Calculated properties

Task: estimate the BEEF-vdW result for the (010) facet of orthorhombic tantalum tungsten carbide (Ta<sub>3</sub>W<sub>2</sub>C<sub>5</sub>) in Immm (8.8 Å film).
Answer: work function 4.2 eV

Task: estimate the LDA result for the (100) facet of orthorhombic VIr (11.5 Å film).
Answer: work function 4.9 eV